trigonal TaSnTiS6 (P3m1), neutral titanium self-interstitial, 36-atom host supercell / SCAN / electronic DOS in a window of about ±0.4 eV centered on the Fermi energy 0.428 states/eV per atom
cubic InCu2La (Fm-3m), palladium atom occupying a copper lattice site, site fraction 1/16 / DFT (PBEsol) / electronic DOS in a window of about ±0.4 eV centered on the Fermi energy 0.462 states/eV per atom
trigonal ordered Si0.5Sn0.5 (P3m1) / DFT (r2SCAN) / electronic DOS in a window of about ±0.4 eV centered on the Fermi energy 0.138 states/eV per atom
GaMo2C MAX phase (P6_3/mmc) / MS2 / electronic DOS in a window of about ±0.4 eV centered on the Fermi energy 0.581 states/eV per atom